Calculated properties

Compound & System & Method & Remark & Result \\
\hline
gas-phase dissociative ionization e⁻ + CH2Ph → C7H6 (SMILES [CH]c1ccccc1) + H⁺ + 2 e⁻ & parent molecule: benzyl radical & CCSD(T)//ωB97X-D3(BJ) & not checked against measurements; a ground state's spin is unsure & thermochemical threshold energy at 0 K 18.31 eV \\
bare TiN(100) & reaction [C5H9O2]* + Ru(tmm)(CO)3 → [C5H9O2]Ru(tmm)(CO)2* + CO (Ru(tmm)(CO)3 = tricarbonyl(trimethylenemethane)ruthenium) at a full inhibitor layer of pivalic acid (bound by tBuCOOH → C5H9O2* + ½ H2; 3.9 per nm²), 1.78 nm² cell, gas at 10 Pa & transition-state theory on rev-vdW-DF2//r2SCAN+rVV10 & not checked against measurements; from a constrained structure, not a true saddle; its electronic state is in doubt; the reference layer relaxed to a lower form; with estimated vibrations & log10 of the rate constant of the reaction from the adsorbed state in s⁻¹ (250 °C) -77.3 \\
adsorbed SiH2Cl2 on the Ru/Si-terminated (110) surface of CsCl-type RuSi & - & RPBE//rev-vdW-DF2 & the same calculation in rev-vdW-DF2 missed its lab check; some starts fell apart, so it may be short-lived & adsorption energy (negative if bound) -0.79 eV; formation energy (against HCl(g), SiH4(g) and H2(g)) -2.21 eV \\
methylated a-SiO2 (SiOCH model) with 2.8 Si-CH3 and 1.4 OH per nm² & hexanethiol adsorbed, surface cell area 1.45 nm², p = 10 Pa & transition-state theory on ωB97M-V//r2SCAN+rVV10 & not checked against measurements; one patch of a glass that a learned potential made; the slab may have a lower form & log10 of the equilibrium fractional coverage by the intact molecule, ignoring reactions (250 °C) -5.6 \\
bare NiSi(010), in the setting Pnma, whose b is the shortest axis & S atom (bonded to O and 2 Cl, and to Si of the surface) of intact adsorbed SOCl2, coverage 0.89 per nm² & PBEsol ΔSCF on r2SCAN+rVV10 geometries & its lab check passed, but had no case like this; the thin slab distorts; the surface is metastable, as it has a lower form; at best metastable, as a reacted form is lower & core-level S 2p3/2 binding energy (from the Fermi level, calibrated to one measured line) 164.05 eV \\
surface reaction CoO(acac)(ads) → Co(acac)(ads) + O(ads) on Co(0001) & acac: acetylacetonate & harmonic transition-state theory on RPBE//rev-vdW-DF2 & the saddle has no imaginary mode on a rigid slab & log10 of the forward rate constant in s⁻¹ (200 °C) 2.3; log10 of the forward rate constant in s⁻¹ (300 °C) 4.0; log10 of the forward rate constant in s⁻¹ (400 °C) 5.2; log10 of the backward rate constant in s⁻¹ (300 °C, per site at unit coverages) 12.8 \\
Sr:ZrO2 in the antipolar Pbca phase, 3.12 cation% Sr, with compensating V_O on 1.56% of O sites & epitaxially strained to the (001) plane of the polar phase at +1% biaxial strain, in its own lowest-energy orientation, single Zr31SrO63 SQS & HSE06 on r2SCAN+rVV10 geometries & not checked against measurements & energy relative to the polar Pca21 film -10.9 meV per formula unit \\
4H-SiC(0001) slab with every top-layer silicon atom terminated by one hydrogen atom & reaction Si-H* + MoOCl4 → Si-(MoOCl4·H)*, lateral cell area: 0.98 nm² & rev-vdW-DF2//r2SCAN+rVV10 & r2SCAN+rVV10 missed its lab check on barriers; an electron probably moves on adsorption; on the hexagonally stacked one of this polytype's two terraces & activation barrier (from the adsorbed state) 1.55 eV \\